Computed values

Task: estimate the GGA-PBEsol result for monoclinic Al1 N6 Sc2 Y3 in C2/m, monoclinic.
Answer: bulk modulus B 186 GPa

Q: What does GGA-PBEsol give for orthorhombic Ca1 O2 in Pna2_1, orthorhombic (-3% biaxial strain in (001), no Poisson relaxation)?
A: The theoretical minimum direct band gap is 3.717 eV.

Q: What does LDA give for trigonal Hf1 Se2 Te2 Ti1 in P3m1, trigonal (constrained to the HfZrSe2Te2 lattice)?
A: The theoretical band gap Eg is 0.00 eV.

Task: estimate the OFR2 result for cubic Ga1 Ge1 Ru1 in F-43m, cubic.
Answer: theoretical band gap Eg 0.00 eV